Computed values

Cu₄ZnCdGe₂Te₈ in C2 | DFT-HSE06 | calculated band gap: 0.44 eV
Ba₂SbSnP (100) surface in P2₁/m, 14.7 Å film | TM | calculated band gap: 0.28 eV